Calculated properties

Formula & Case & Method & Remark & Total electron-impact ionization cross section at 70 eV [Å²] & Total electron-impact ionization cross section at 100 eV [Å²] & Total electron-impact ionization cross section at 200 eV [Å²] & Total electron-impact ionization cross section at 500 eV [Å²] & Total electron-impact ionization cross section at 1000 eV [Å²] \\
\hline
gaseous SiH2(NEt2)2 & name: bis(diethylamino)silane (BDEAS) & binary-encounter-Bethe (BEB) theory on G0W0 levels//ωB97X-D3(BJ) & not checked against measurements & 32.8 & 31.7 & 24.9 & 14.4 & 8.70 \\
gaseous BiBr2 & name: bismuth dibromide & binary-encounter-Bethe (BEB) theory on G0W0 levels//ωB97X-D3(BJ) & not checked against measurements & 13.8 & 12.6 & 9.12 & 4.98 & 2.93 \\
gaseous PtOBr2 & name: dibromooxoplatinum & binary-encounter-Bethe (BEB) theory on G0W0 levels//ωB97X-D3(BJ) & not checked against measurements; a ground state's spin is unsure & 15.4 & 14.9 & 11.8 & 6.92 & 4.20 \\
gaseous ZnMe(OEt) & name: ethoxo(methyl)zinc & binary-encounter-Bethe (BEB) theory on G0W0 levels//ωB97X-D3(BJ) & not checked against measurements & 13.6 & 13.6 & 11.5 & 7.26 & 4.57 \\
gaseous SiF2(OtBu) & name: (tert-butoxo)difluorosilicon & binary-encounter-Bethe (BEB) theory on G0W0 levels//ωB97X-D3(BJ) & not checked against measurements & 17.0 & 17.1 & 14.2 & 8.68 & 5.35 \\
gaseous ZrCl3(NEtMe) & name: trichloro(ethylmethylamido)zirconium & binary-encounter-Bethe (BEB) theory on G0W0 levels//ωB97X-D3(BJ) & not checked against measurements & 25.5 & 24.6 & 19.2 & 11.1 & 6.71 \\
gaseous WOF & name: fluorooxotungsten & binary-encounter-Bethe (BEB) theory on G0W0 levels//ωB97X-D3(BJ) & not checked against measurements & 7.74 & 7.80 & 6.61 & 4.11 & 2.56 \\